Simulation summary

According to r2SCAN ΔSCF on r2SCAN+rVV10 geometries, a surface Al atom (bonded to 5 O, and to S of the adsorbate; 2.0 Å below the adsorbate-free surface's top heavy atom) beside intact adsorbed MeSH on amorphous Al2O3 with a surface OH density of 7.2 nm⁻² (areal coverage of 0.90 per square nanometer) (remark: its lab check passed, but had no case like this; one small patch, and a learned potential made the glass; the surface is metastable, as it has a lower form) has an Al 2p3/2 chemical shift referenced to the substrate's own Al 2p3/2 line of 0.62 eV, an initial-state contribution to the Al 2p3/2 core-level shift relative to the substrate peak of 0.62 eV and a relaxation contribution to the Al 2p3/2 chemical shift with respect to the substrate peak of 0.00 eV.